DFT-PBEsol run on SnGe2N4 [P21/m] (remark: without LO-TO splitting) finished: highest optical phonon frequency at Γ = 880 cm⁻¹
DFT (LDA) run on NiCu2Au [P2/m] finished: Cu–neighbour distance averaged over the 12 closest atoms = 2.594 Å, Au–neighbour distance averaged over the 12 closest atoms = 2.588 Å
PBEsol+U run on Cd2SnO4, thin (010)-oriented layer, about 10 Å thick, with Ge for the outermost Cd finished: CBM depth below vacuum = 4.52 eV
rSCAN run on SnSiO4 [P2_1] (remark: doubtful: it includes the strain energy of another functional's geometry) finished: E_f = -2.25 eV atom⁻¹
MS2 run on GaAlP2 [P-4m2], V_Ga×, 32-atom cell finished: total spin magnetic moment of the cell = 3 Bohr magnetons, largest local spin magnetic moment μ_spin = 0.227 Bohr magnetons
HSE06@PBE run on GeSi2 [C2/m], (001) facet, 11.5 Å film, hydrogen-capped finished: theoretical lowest direct bandgap = 1.764 eV
PBE+D3(BJ) run on W4S7Se [P3m1] finished: lattice constant a = 3.168 Å, c = 24.41 Å
DFT-PBEsol run on LaYNb2O8 [C2], P_O (site 2 of 4), 12.5% P finished: theoretical largest E_g near the Fermi energy = 0.828 eV, theoretical highest occupied to lowest unoccupied eigenvalue gap = 0.041 eV
optB88-vdW run on CdTeMoO6 [P-421m] finished: hole effective mass (harmonic mean over directions) = 1.851 m0
PET-OMat-S (machine-learned potential) run on Zn4S3Te [P3m1] finished: E_f = -0.68 eV atom⁻¹
DFT (r2SCAN) run on GaIn3As4 [R3m], Sn_As (site 3 of 4), 1 in 16 (remark: doubtful: the moment doesn't fit the electron count, so bands are partly filled on this k-mesh) finished: total spin magnetic moment of the cell = 0.555 Bohr magnetons, largest local spin magnetic moment μ_spin = 0.058 Bohr magnetons
DFT-PBEsol run on WIr3O8 [R-3], N substituting for O (next to 3 Ir), 12.5% N finished: electronic DOS in a window of about ±0.4 eV centered on the Fermi energy = 0.258 states/eV per atom
rev-vdW-DF2 run on ZrSSe [P6_3mc] (remark: doubtful) finished: electronic DOS in a window of about ±0.4 eV centered on the Fermi energy = 0.262 states/eV per atom
DFT (LDA) run on Fe2CoNi [P4/mmm], (110) facet, 4.0 Å film finished: γ_surf = 2.45 J m-2
DFT-PBEsol run on In2GaPAs2 [Imm2], (010) facet, 6.2 Å film finished: CBM depth below vacuum = 4.78 eV
DFT-PBE run on In4PAs2Sb [R3m], V_P×, 32-atom cell finished: average outward displacement of the defect's nearest neighbors = -0.293 Å, largest host-atom relaxation distance = 1.244 Å